Simulation summary

| formula | space group | case | method | result |
|---|---|---|---|---|
| Ba$_2$CuMoO$_6$ | Cmc2$_1$, orthorhombic | temperature: 300 | Boltzmann equation in the hybrid HSE06 | mean relative phonon linewidth at room temperature (HSE06) 4.0 %; coherence (tunnelling) conductivity normalised to total κ$_L$ at room temperature (HSE06 + BTE) 25.03 % |
| CuTa$_2$O$_6$ | P2$_1$/c, monoclinic | temperature: 300 | Boltzmann equation in the hybrid HSE06 | mean relative phonon linewidth at room temperature (HSE06) 3.6 %; coherence (tunnelling) conductivity normalised to total κ$_L$ at room temperature (HSE06 + BTE) 15.73 % |
| CuMg$_5$O$_6$ | C2/m, monoclinic | - | Boltzmann equation in the hybrid HSE06 | mean relative phonon linewidth at room temperature (HSE06) 1.4 % |
| Tl$_2$Au$_4$S$_3$ | Pmmn, orthorhombic | temperature: 300 | Boltzmann equation in the hybrid HSE06 | mean relative phonon linewidth at room temperature (HSE06) 8.9 % |
| AlV$_3$O$_6$F$_2$ | Pmma, orthorhombic | temperature: 300 | Boltzmann equation in the hybrid HSE06 | mean relative phonon linewidth at room temperature (HSE06) 1.1 %; coherence (tunnelling) conductivity normalised to total κ$_L$ at room temperature (HSE06 + BTE) 2.82 % |